Simulation summary

bond scission of adsorbed HCOOH that gives HCOO* and H* on rhodium (100) by rev-vdW-DF2 (remark: not checked against measurements) -> reaction energy (each species adsorbed separately) -0.68 eV
fluorinated monoclinic ZrO2(-111) carrying 18.0 F per square nanometre, etch step HCl(g) → Cl (on 1 Zr) + H (on 1 O), with the surface's Zr-F, Zr-F and Zr-F formed, and F-Zr, Zr-F and Zr-F parted (HCl splitting its H-Cl bond, starting over Zr and O), A_cell = 1.33 nm² by r²SCAN+rVV10 (remark: not checked against measurements; the surface is metastable, as it has a lower form) -> adsorption energy before reaction (negative if bound) -0.39 eV, reaction energy (from the separated reactants to the product) 0.49 eV